Computed values

compound & symmetry & case & expt. & method & remark & result \\
\hline
zinc manganese titanium oxide (ZnMn$_{2}$TiO$_{6}$) & R3, No. 146 & -1.5% isotropic strain within the (0001) plane & - & revPBE0 & - & magnetic moment 0.2 μB per atom \\
GeW$_{4}$Se$_{10}$ & P$\bar{3}$m1, No. 164 & lattice parameters set to HfW$_{4}$Se$_{10}$ values & - & r2SCAN+rVV10 & - & density of states within about 0.4 eV of the Fermi level 0.411 states/eV per atom \\
intermetallic MgHf$_{2}$Pt$_{4}$Zn & R$\bar{3}$m, No. 166 & - & - & vdW-DF-cx & - & density of states within about 0.2 eV of the Fermi level 0.490 states/eV per atom \\
intermetallic Fe$_{5}$Al$_{3}$ & Im$\bar{3}$m, No. 229 & ε$_{biax}$ = +2% in the (001) plane, all other strains zero & - & DFT-PBEsol & - & magnetic moment 0.6 μB per atom \\
cobalt nickel indium antimonide (CoNiInSb) & Pmma, No. 51 & - & - & hybrid DFT (HSE06) & - & calculated band gap 0.0 eV \\
strontium tantalum nitride (Sr$_{3}$TaN$_{3}$) & Cmcm, No. 63 & - & - & hybrid DFT (HSE06) & - & calculated band gap 1.7 eV \\
copper lead fluoride (CuPbF$_{6}$) & P3, No. 143 & - & - & DFT-PBEsol & - & magnetic moment 0.0 μB per atom \\
HoPo & I4/mmm & +1% biaxial strain in the (001) plane & - & DFT (LDA) & - & density of states within about 0.4 eV of the Fermi level 5.013 states/eV per atom; largest spin moment on one atom 3.312 μB \\
Na$_{2}$SnCl$_{4}$I$_{2}$ & I4/mmm, No. 139 & - & - & PBEsol+D3(BJ) & - & volume 28 Å³ per atom \\
cesium mercury tin sulfide (Cs$_{2}$HgSnS$_{4}$) & C2, No. 5 & - & - & DFT (LDA) & doubtful: it includes the strain energy of another functional's geometry & formation energy -0.8 eV per atom \\
intermetallic Mg$_{4}$PdCu$_{3}$ & P4/mmm, No. 123 & - & - & hybrid DFT (HSE06) & - & lowest optical phonon at the zone centre (negative if imaginary) 57.42 cm⁻¹ \\
Al$_{2}$GaPAs$_{2}$ & Imm2, No. 44 & - & - & HSE06+D3(BJ) & - & calculated smallest direct gap 2.433 eV \\
Zn$_{4}$STe$_{3}$ & P$\bar{4}$3m, No. 215 & - & - & hybrid DFT (HSE06) & doubtful: the k-points may have missed a band edge, or a crossing of bands & calculated band gap 2.0 eV \\
B$_{4}$PBiSb$_{2}$ & Pmm2, No. 25 & - & - & PET-MAD-S 1.6 (machine-learned potential) & - & volume 17 Å³ per atom \\
titanium boride (TiB$_{4}$) & Immm, No. 71 & - & - & DFT-PBEsol & - & density 3.589 g/cm³; mean distance to the nearest neighbour 1.876 Å; lattice constant a 2.981 Å; lattice constant b 5.010 Å; lattice constant c 5.645 Å; mean distance from the Ti site to its 12 nearest neighbours 2.271 Å \\
lanthanum thallium sulfide (LaTlS$_{2}$) & R$\bar{3}$m, No. 166 & - & - & HISS & - & calculated smallest direct gap 3.506 eV; hole mass (harmonic mean over directions) 0.366 m_e \\
indium aluminum arsenide (InAl$_{2}$As$_{3}$) & Imm2, No. 44 & uniaxial strain ∥ [001]: +2%, transverse dimensions constant & - & DFT-PBEsol & - & electron effective mass 0.06 electron masses \\
chalcopyrite CdGeP2 & I-42d & +3% biaxial strain in the (001) plane & unstrained CdGeP2 (chalcopyrite, I-42d): a = 5.738, c = 10.765 Å (single crystal, X-ray diffraction), density 4.48 g/cm³ & hybrid DFT (HSE06) & - & lattice constant a 5.934 Å; lattice constant c 10.45 Å; density 4.457 g/cm³; mean distance to the nearest neighbour 2.412 Å; shortest distance from Cd to its first shell of neighbours 2.609 Å; longest distance from Cd to its first shell of neighbours 2.609 Å \\
potassium palladium sulfide (K$_{2}$PdS$_{2}$) & Cmc2$_{1}$, No. 36 & - & - & PBE0 & - & calculated band gap 3.0 eV \\
indium gallium sulfide (InGaS$_{3}$) & P6$_{1}$, No. 169 & -1% isotropic strain within the (0001) plane & - & DFT (r2SCAN) & doubtful: two programs disagree under PBEsol & hole mass (harmonic mean over directions) 6.204 m_e \\
double perovskite K$_{2}$LiAlH$_{6}$ & - & - & - & TASK & - & electron effective mass 0.53 electron masses \\
barium yttrium oxide (Ba$_{3}$Y$_{4}$O$_{9}$) & R3, No. 146 & +2% isotropic strain within the (10$\bar{1}$0) plane & - & DFT (r2SCAN) & - & electron effective mass 0.62 electron masses \\
Ag2MnSiS4 & I-42m & spins parallel & - & DFT-PBEsol & - & largest spin moment on one atom 3.974 μB \\
Sr2Ni6Sn & C2/m & +1% uniaxial strain along [100] & - & r2SCAN+SOC & - & calculated band gap 0.0 eV \\
CsRbIrCl$_{4}$Br$_{2}$ & I$\bar{4}$m2, No. 119 & - & - & MS-PBEl & - & density of states within about 0.2 eV of the Fermi level 0.723 states/eV per atom; spin polarisation near the Fermi level -86.62 %; largest spin moment on one atom 0.619 μB \\
IrCoCu2Al6 & P3m1 & - & - & mBEEF & doubtful: it includes the strain energy of another functional's geometry & formation energy -0.6 eV per atom \\
vanadium digermanide & I4/mmm, No. 139 & - & - & PET-OMAD-S (machine-learned potential) & - & formation energy -0.2 eV per atom \\
FePdS2 & P-6m2 & - & - & hybrid DFT (HSE06) & doubtful & volume 17 Å³ per atom \\
InSiTe$_{3}$ & P$\bar{3}$1m, No. 162 & +1% isotropic strain within the (0001) plane & - & rev-vdW-DF2 & - & energy relative to the unstrained cell 1.613 meV/atom; mean in-plane stress, positive in tension 0.840 GPa \\
intermetallic Pd$_{5}$Cu & P4/mmm, No. 123 & - & - & DFT (r2SCAN) & - & volume 14 Å³ per atom \\
titanium manganese oxide (TiMnO$_{4}$) & P2$_{1}$/c, No. 14 & +2% isotropic strain within the (001) plane & - & DFT (r2SCAN) & - & lattice constant a 5.470 Å; lattice constant b 4.599 Å; lattice constant c 5.306 Å; density 4.574 g/cm³; mean distance to the nearest neighbour 1.900 Å; shortest distance from Mn to its first shell of neighbours 1.888 Å \\
sodium strontium iron nitride (NaSr$_{2}$Fe$_{2}$N$_{3}$) & C2/c, No. 15 & uniaxial [100] strain of -3% & - & DFT-PBEsol & doubtful: the gap is so narrow that the bands may be inverted & electron effective mass 2.66 electron masses \\